With PBEsol with a finer k-mesh on r2SCAN+rVV10 geometries, we obtain for a ferroelectric Pca2_1 Hf0.5Zr0.5O2(001) film sandwiched between O-terminated RuO2(100) electrodes under short-circuit conditions (8 cation planes thick, ordered alloy, rutile RuO2 strained to fit the film, abrupt single-domain model, polarization counted from cubic fluorite, with 1/2 O removed and 1/2 F added for each outermost cation at its top interface, polarized away from the top interface) (remark: not checked against measurements; an energy is sensitive to spin; the reference film became distorted at an interface; includes any change in the interface's reconstruction) an energy change from the stoichiometric interface (relative to O2 and F2 at 0 K, uncorrected) of -1.57 eV per O replaced.
Calculations on a shorted capacitor of polar (Pca21) Hf0.5Zr0.5O2 (001) between Si-ended CoSi2(001) electrodes (8 cation planes thick, ordered alloy, fluorite-type CoSi2 strained to fit the film, abrupt single-domain model, polarization counted from cubic fluorite, with 1/2 O removed and 1/2 N added for each outermost cation at its top interface, polarized away from the top interface) with PBEsol with a finer k-mesh on r2SCAN+rVV10 geometries (remark: not checked against measurements; the electrode is strained by up to 5.1%; includes any change in the interface's reconstruction) yield an energy change from the stoichiometric interface (relative to O2 and N2 at 0 K, uncorrected) of 2.96 eV per O replaced.